When the (001) surface of Mg5Rh4Ga2 [P-1] (22.4 Å film) is calculated with HISS, the density of states N(E) averaged over approximately EF ± 0.2 eV is 0.262 states/eV per atom.
We ran vdW-DF-C09 on Ga2SiTe [I-42d] and found that its cell volume per atom is 26.2 Å^3/atom.
We ran SCAN+rVV10 on a BaCaCdAsBi(1 1 0) slab [Cmc21] (8.9 Å slab) and found that its CBM depth below vacuum is 2.62 eV.
When a dihafnium nitride(0 0 1) slab [Pnnm] (4.8 Å slab) is calculated with LDA+SOC, the electron work function is 3.75 eV.
When SrPd2As2P2 [Immm] is calculated with PBEsol (remark: doubtful: the cell and its end members may not have kept one structure), the ΔH_mix relative to SrPd2P4 (I4/mmm) and SrPd2As4 (I4/mmm) is 27.93 meV atom⁻¹.
We ran r2SCAN on Ru7CuAl6 [P4/mmm] and found that its density of states N(E) averaged over approximately EF ± 0.4 eV is 0.851 states/eV per atom.
When Rh on the Ti site in C54 titanium disilicide (on 1 of 12 sublattice sites) is calculated with r2SCAN, the ΔE_sub is 0.70 eV.
We ran vdW-DF-cx on Os substituting for Ru in TiRuFeAl [F-43m] (1 in 8) and found that its density of states N(E) averaged over approximately EF ± 0.4 eV is 0.958 states/eV per atom, its spin polarisation in the vicinity of the Fermi level is -39.54 %, its net μ_spin per cell is 6.128 μ_B and its highest spin moment of any atom is 0.867 μ_B.
We ran BLYP on Sb on the Te site (8-fold site) in Tl4PbTe3 [I4/mcm] (on 1 of 12 sublattice sites) (remark: doubtful: it includes the strain energy of another functional's geometry) and found that its ΔE_sub is 1.47 eV.
We ran PBEsol on a neutral Sn-on-Ge antisite defect (site 1 of 3) in ordered Sn0.5Ge0.5 [P-6m2] (36-atom simulation cell, Ge-rich chemical potentials) and found that its energy of formation is -0.02 eV.
When Ta2Ni3 [P4/nmm] is calculated with MACE-MPA-0 (machine-learned potential), the bulk elastic modulus is 178 GPa.
When a TiV(0 0 1) slab [P4/nmm] (19.3 Å slab) is calculated with LDA, the density of states N(E) averaged over approximately EF ± 0.2 eV is 1.620 states/eV per atom.
When a neutral Bi-site vacancy in Sc4BiSe2 [P21/m] (28-atom simulation cell, with respect to the elemental phases) is calculated with r2SCAN, the energy of formation is 3.11 eV.
When I on the Se site (site 1 of 2) in Zr6C2NSe3 [C2/m] (on 1 of 9 sublattice sites) is calculated with r2SCAN, the length of lattice vector a is 6.062 Å, the b-axis lattice constant is 10.51 Å, the lattice parameter c is 6.633 Å, the ⟨d⟩ from the doped site to its 6 NNs is 2.941 Å and the atomic volume change ΔΩ/Ω0 is 1.613 %.
We ran PBEsol on a PdNi2B(0 0 1) slab [Cmcm] (13.3 Å slab) and found that its calculated E_gap is 0.00 eV.
When Co on the Mn site in α-PbO2-type manganese(II) fluoride (on 1 of 8 sublattice sites) is calculated with BEEF-vdW, the calculated E_gap (HOMO-LUMO) is 0.454 eV.